Computed values

When one V atom on a free-standing graphene membrane with a F-terminated nanopore made by removing one six-membered ring, with 6 rim atoms bearing one F each (at the lowest-energy site) is calculated with r²SCAN+rVV10 (remark: the spin state depends on the k-mesh; a lower state that displaces an atom of the sheet isn't counted), the Hirshfeld magnetic moment of V is 2.69 Bohr magnetons and the total magnetisation is 3.02 Bohr magnetons.